wurtzite GaN (space group P63mc), B on Ga's site next to interstitial F, charge 0, spin 1/2, about Cs symmetry, nucleus: Ga with 4 N at 1.90 to 1.96 Å, 4.41 Å from the atom with the most spin, mean of 2 alike by HSE06 (remark: the isotropic part lacks core polarization) => Fermi contact term for ⁶⁹Ga 21.8 MHz, ⁶⁹Ga anisotropic hyperfine parameter b (A∥ = a + 2b) 3.28 MHz
beta-Ga2O3 (space group C2/m), substitutional Sr impurity at the Ga site, charge +1, spin 1, on the Ga site with 6 O at a mean 2.00 Å, about Cs symmetry, nucleus: Ga with 4 O at 1.82 to 1.87 Å, 2.9 Å from the atom with the most spin, mean of 2 alike by PBEsol on HSE06 geometries (remark: a lower, rearranged state exists; the isotropic part lacks core polarization) => Fermi contact term for ⁶⁹Ga -19.0 MHz, ⁶⁹Ga anisotropic hyperfine parameter b (A∥ = a + 2b) -0.32 MHz